Crystal	Space group	Functional	Crystallographic density D$_{x}$ [g/cm3]	Signed distance to the hull of all other phases (positive above) [meV atom⁻¹]	E$_{coh}$ per atom [eV per atom]	N(E$_{F}$) [per eV per atom]
orthorhombic La$_{3}$Sn$_{2}$Si	Pnma	r2SCAN meta-GGA	6.27	36	4.68	0.61